DFT results

Crystal; Symmetry; Functional; Result
monoclinic Sn₄ZnCs₂; C2; PBE; "density 4.00 g/cm³; cohesive energy 2.37 eV/atom"
cubic Na3PSe4; I-43m; PBE; formation energy -0.76 eV/atom